DFT results

Q: What does PBE+D3(BJ) give for a nanosheet of BiSbTe₃ (P2/m, no. 10) (2 layers)?
A: The electron affinity χ is 4.35 eV.

Task: estimate the DFT (LDA) result for a sheet of GeSb2SeTe3 (remark: doubtful).
Answer: electron affinity χ 5.03 eV

Q: What does DFT-PBE give for the (0001) surface plane of tin oxide (SnO₂) (P3₁21, no. 152) (10.4 Å film)?
A: The electron affinity χ is 5.88 eV.
When SnO2 (P42/mnm) is measured, the electron affinity is 4.8 eV.

Task: estimate the hybrid DFT (HSE06) result for a nanosheet of ordered In₀.₅Ga₀.₅S₀.₅Se₀.₅ (remark: doubtful).
Answer: electron affinity χ 4.29 eV

Task: estimate the DFT-PBE result for the (110) surface plane of zincblende Sn₀.₅Ge₀.₅ (4.4 Å film, hydrogen-capped).
Answer: electron affinity χ 3.53 eV

Q: What does DFT-PBE give for the (110) surface plane of titanium tin sulfide (TiSnS₄) (Imma, no. 74) (12.5 Å film)?
A: The electron affinity χ is 5.49 eV.

Task: estimate the vdW-DF-cx result for the (11-20) surface plane of cadmium sulfide (CdS) (P6₃/mmc, no. 194) (15.3 Å film).
Answer: electron affinity χ 5.12 eV
In experiments on CdS (P63mc), the electron affinity is 4.5 eV (approximate value).

Q: What does PBE+D3 give for the (10-11) surface plane of calcium magnesium antimonide (CaMg₂Sb₂) (P-3m1, no. 164) (10.6 Å film)?
A: The electron affinity χ is 3.90 eV.

Q: What does PBEsol+D3(BJ) give for the (11-20) surface plane of InBP₂ (R3m, no. 160) (5.4 Å film)?
A: The electron affinity χ is 4.02 eV.

Q: What does DFT-PBE give for the (110) surface of rock-salt BaS (Fm-3m) (9.1 Å film)?
A: The electron affinity χ is 1.73 eV.
When BaS (cubic, Fm-3m) is measured, the electron affinity is 0.84 eV (800 K).

Q: What does PBEsol+D3(BJ)+SOC give for the (0001) surface of 4H-Ge (P63/mmc) (6.6 Å film, hydrogen-capped)?
A: The electron affinity χ is 3.92 eV.

Q: What does r²SCAN+rVV10 give for a nanosheet of ordered Hf₀.₅Zr₀.₅S₂ (C2/m, no. 12) (1 layer)?
A: The electron affinity χ is 5.22 eV.